Calculated properties

[r2SCAN+rVV10] LiIn2Al3S8 (space group Imm2, #44): ρ = 3.48 g cm⁻³, formation energy ΔEcp relative to the most competing phases = 38 meV per atom, energy of cohesion = 4.17 eV/atom
[r2SCAN meta-GGA] AlO(OH) (space group Pmn21): largest squared coupling factor of the longitudinal thickness mode = 10.4 %, largest d33 over all crystal orientations = 5.6 pC/N, e33,max = 1.95 C/m², highest e31,f of a substrate-clamped film = 1.28 C/m², piezoelectric voltage coefficient g33 along the direction of its maximum = 55.5 mV m/N, highest thin-film figure of merit for energy harvesting (e31,f²/ε) = 17.5 GPa
[r2SCAN meta-GGA] Zr4Pd2N(311) (space group Fd-3m, #227): γ_surf = 2.06 J m-2
[r2SCAN meta-GGA] LaIrSb3 (space group Pbcm), (102) surface: γ_surf = 0.90 J m-2
[r2SCAN+U+rVV10] NiO2 (space group C2/m, #12): average volume per atom = 8.7 Å³ per atom
[r2SCAN+rVV10] As4S3 (space group R3m, #160): net magnetic moment μ = 0.00 μB/atom
[r2SCAN, contact part] Fe5Co5Al6Si4 (space group I-4, #82), element: Fe: Fe contact hyperfine field Bc = 0.00 T
[r2SCAN meta-GGA] Nb3Cu (space group Pm-3n, #223): ρ = 8.55 g cm⁻³, formation energy ΔEcp relative to the most competing phases = 75 meV per atom, energy of cohesion = 5.73 eV/atom, electronic density of states at the Fermi level N(EF) = 1.29 per eV per atom
[r2SCAN meta-GGA] Ta9Fe21Al10 (space group P4/nmm, #129) (remark: the magnetic order is undecided): net magnetic moment μ = 0.20 μB/atom
[r2SCAN meta-GGA] Nb5C4N (space group C2/m): room-temperature resistivity = 41.5 μΩ-cm
[r2SCAN meta-GGA] NaTaO2 (space group P-6m2), (0001) surface (remark: may be polar): γ_surf = 1.02 J m-2
[r2SCAN+rVV10] Pb2Bi2Te2Se3(0001) (space group P-3m1, #164): ionisation energy = 5.59 eV
[HSE06 hybrid DFT] La3TaV2O12 (space group C2/c): calculated bandgap energy = 4.80 eV
[G₀W₀@r2SCAN, with spin-orbit coupling where it matters, averaged at 300 K, over all directions] PbMgSc4S8 (space group F-43m, #216), start: r²SCAN, carriers: holes: avg. mh* at the G0W0 level = 0.69 m_e
[r2SCAN+U] WSi2O6 (space group C2/c, #15) (remark: without scattering by spins): κph,a (300 K, r2SCAN+U BTE) = 5.33 W/(m·K), b-axis lattice thermal conductivity κl at T = 300 K from Boltzmann transport theory at the r²SCAN+U level = 4.12 W/(m·K), lattice thermal conductivity along the c axis at 300 K (BTE, r2SCAN+U) = 7.79 W/(m·K), r2SCAN+U Boltzmann-transport lattice thermal conductivity κl along the highest-κ direction at 300 K = 7.79 W/(m·K), orientation-averaged κph at 300 K with all elements monoisotopic (Boltzmann transport, r2SCAN with a Hubbard U correction) = 5.66 W/(m·K)
[HSEsol] MgBe2S3 (space group Cmc21, #36): net magnetic moment μ = 0.00 μB/atom